Simulation summary

## Pd₂Be in No. 139
GGA-PBEsol results
phonon-limited in-plane resistivity ρ_ab at 300 K: 3.065 micro-ohm cm
phonon resistivity ρ_ph parallel to c at T = 300 K: 5.326 micro-ohm cm
electron-phonon coupling parameter: 0.173
electronic mean free path ℓ at 300 K: 26.47 nm

## ZrHfCSe in No. 160
GGA-PBEsol results
remark: doubtful
phonon-limited in-plane resistivity ρ_ab at 300 K: 26.34 micro-ohm cm
phonon resistivity ρ_ph parallel to c at T = 300 K: 48.66 micro-ohm cm
electron-phonon coupling parameter: 0.098
electronic mean free path ℓ at 300 K: 25.65 nm